DFT results

| crystal | space group | system | theory | lowest optical phonon at the zone centre (negative if imaginary) [cm⁻¹] |
|---|---|---|---|---|
| trigonal PbGe11 | #156 | - | PET-MAD-S 1.6 (machine-learned potential) | 26.75 |
| trigonal CdZnSSe | #156 | on the lattice of MgZnSSe | DFT-LDA | 21.53 |
| PdAgCuIn | P3m1 | - | PET-OMAD-S (machine-learned potential) | 64.06 |
| tetragonal PbTiO3 | #99 | -0.8% uniaxial strain along [110] | PET-OMat-S+D3(BJ) (machine-learned potential) | 97.43 |
| 4H-Cu | - | - | EAM (force field) | 67.25 |
| trigonal Mg3Si2GeP6 | #157 | - | MACE-MPA-0 (machine-learned potential) | 81.76 |
| InGaAl2P4 | P3m1 | -1.5% biaxial strain in the (0001) plane | GGA-PBEsol | 53.31 |
| Cs2LiPb3I9 | P-3m1 | - | PET-OMAD-S (machine-learned potential) | -160.7 |